Calculated properties

| Formula | Case | Method | Remark | ¹⁷O NMR quadrupolar coupling parameter C_Q [MHz] |
|---|---|---|---|---|
| amorphous mixed oxide of indium, gallium and zinc in the atomic proportions 1:4:1 | O atom (bonded to 1 In, 1 Ga and 1 Zn; to 1 In, 2 Ga and 1 Zn without the defect; 2.98 Å from the defect) at an O vacancy with one H 2.6 Å away (charge -1; as H on metal; the missing O was bonded to 1 In and 2 Ga; the metals nearest to the vacant site are Ga at 1.4 Å, In at 1.9 Å, Ga at 2.1 Å, Zn at 3.1 Å and Ga at 3.4 Å) | HSE06 on r2SCAN geometries | such values missed their lab check; a learned potential made the glass; metals trap two of the electrons, and in HSE06 such forms are almost never as stable as charge +1; the sign means little, as η is near 1 | -4.94 |
| amorphous In-Zn-O with In:Zn = 1:2 | O atom (bonded to 1 In and 2 Zn; 3.93 Å from the defect) at interstitial H (charge -1; as a hydroxyl; nearest metals Zn at 2.4 Å, Zn at 2.5 Å, In at 2.9 Å, Zn at 3.0 Å and In at 3.1 Å) | HSE06 on r2SCAN geometries | such values missed their lab check; a learned potential made the glass; it may ionize in a larger cell; metals trap two of the electrons, and in HSE06 such forms are almost never as stable as charge +1; includes a lasting rearrangement of the glass | 4.67 |